{"formula": "monoclinic Hf2Pt3S7Se3", "sg": "#8", "case": "freestanding sheet, 1-layer slab", "xc": "r2SCAN+D3(BJ)", "energy of cleavage [J/m²]": 0.35}